First-principles data

ωB97M-V//r2SCAN+rVV10 run on amorphous SiO2 with 4.1 OH per nm², (1-ethyl-1,4-cyclohexadiene)(ethylbenzene)ruthenium adsorbed, 1.45 nm² cell (remark: not checked against measurements; one patch of a glass that a learned potential made; the reference surface relaxed to a lower form; the slab has a lower form) finished: molecular ΔE_ads (negative for binding) = -1.37 eV